Calculated properties

formula & space group & system & functional & remark & result \\
\hline
missing As atom near the Al2O3/In0.5Ga0.5As(001) interface, As-terminated on the In0.5Ga0.5As side & - & 3.8 Å into the In0.5Ga0.5As from interface 1, the upper As-terminated (001) face of In0.5Ga0.5As against Al2O3, at a site bonded to 2 Ga + 2 In & r²SCAN & one site in one model; one charge is only metastable; includes a wider rearrangement of the stack; the same calculation in HSE06 missed its lab check & (+3/+1) charge transition level above the VBM of In0.5Ga0.5As -0.51 eV; (+2/+1) charge transition level above the VBM of In0.5Ga0.5As -0.92 eV; (+1/0) charge transition level above the VBM of In0.5Ga0.5As 0.34 eV \\
c-Si & - & Rh at a substitutional site (Rh_Si), neutral, 1 unpaired electron, 1e20 defects/cm³ & PBEsol (partly with r2SCAN force constants) + T-matrix and Boltzmann transport & the same calculation in r2SCAN missed its lab check; leaves out scattering by the defect's spin or reorientation; rough, as its electronic state depends on the k-points & mean phonon-defect scattering rate τ⁻¹ at a frequency of 1 THz 3.2 ns⁻¹; mean phonon-defect scattering rate τ⁻¹ at a frequency of 1.5 THz 83 ns⁻¹; mean phonon-defect scattering rate τ⁻¹ at a frequency of 2 THz 300 ns⁻¹; mean phonon-defect scattering rate τ⁻¹ at a frequency of 3 THz 160 ns⁻¹; mean phonon-defect scattering rate τ⁻¹ at a frequency of 4 THz 100 ns⁻¹; mean phonon-defect scattering rate τ⁻¹ at a frequency of 6 THz 100 ns⁻¹ \\
reaction Ni(EtCp)2* → Ni(cyclo[C(CHCH3)CHCHCHCH])(EtCp)* + H* on Ni/Si-terminated NiSi(111) precovered with 1.3 (EtCp) per nm² & - & 1.54 nm² cell & RPBE//rev-vdW-DF2 & - & barrier height from the adsorbed reactant to the transition state 0.76 eV; reverse activation energy relative to the separately adsorbed products 0.91 eV \\
Rh & Fm-3m & randomly placed Ga atoms on Rh sites, 2.9 per 100 lattice sites & PBEsol & - & closest Ga···Ga contact 2.81 angstrom; smallest separation between any gallium atom and its nearest rhodium neighbour 2.61 angstrom; closest Rh···Rh contact 2.63 angstrom \\
aqueous conversion of [Hf(HPO4)(H2PO4)(OH)3(H2O)]²⁻ (distorted octahedral, singlet, ligand bound by 2 phosphoryl O, protonated at phosphoryl O ×3) to [Hf(HPO4)2(OH)2]²⁻ (octahedral, singlet, ligand bound by 4 phosphoryl O, protonated at phosphoryl O ×2) & - & balanced by liquid water; ligand, in any protonation state: phosphate & r2SCAN-D4/SMD//B3LYP-D4 with no outer waters & not checked against measurements & standard Gibbs energy difference (products − reactants) at 25 °C 8.0 kJ/mol \\
alpha-Al2O3 & No. 167 & Zr-H pair (Zr_Al–H_i), charge -2, spin 1, about C3 symmetry, nucleus: Zr with 1 H at 1.78 Å and 6 O at 2.15 to 2.26 Å, part of the defect and with the most spin & DD-PBE0 on HSE06 geometries & hardly checked against measurements for such a metal; the orbital term is left out, and may be large; the isotropic part lacks core polarization & axial hyperfine parameter b of ⁹¹Zr (defined by A∥ = a + 2b) 7.61 MHz \\
gaseous Pt(C2Me2)(CO)2 & - & name: (2-butyne)dicarbonylplatinum & G0W0@ωB97X-D3(BJ)//ωB97X-D3(BJ) & not checked against measurements & electron binding energy of occupied level 13, numbered downward from the highest with degenerate levels taken together 16.6 eV; electron binding energy of occupied level 14, numbered downward from the highest with degenerate levels taken together 16.6 eV; electron binding energy of occupied level 15, numbered downward from the highest with degenerate levels taken together 19.2 eV; electron binding energy of occupied level 16, numbered downward from the highest with degenerate levels taken together 22.0 eV; electron binding energy of occupied level 17, numbered downward from the highest with degenerate levels taken together 23.6 eV; electron binding energy of occupied level 18, numbered downward from the highest with degenerate levels taken together 25.0 eV \\
adsorbate-free Mo(110) & - & band of the rock of CH3 bonded to C (mixed with the twist of CH2 bonded to C and Zn; the 5th highest in wavenumber of 5 such; one mode per cell) at the reacting site after the step ZnEt2 → ZnEt* + Et*, 1.1 nm² cell & PBEsol & not checked against measurements; the product may have lower forms & IR band intensity per simulation cell (electric field along the surface normal) 0.1 km/mol \\